MgInAlS₄(011) surface (No. 62) by r2SCAN+rVV10 → surface energy 0.8 J/m²
MgHfZr₄N₆(10-14) surface (No. 166) by r2SCAN → surface energy 1.9 J/m²
LiAlGeO₄ (No. 91) by r2SCANh → magnetic moment 0.0 μB per atom
RuW₁₈S₃₅ (No. 156) by vdW-DF3-opt2 (remark: the magnetic order is undecided) → magnetic moment 0.0 μB per atom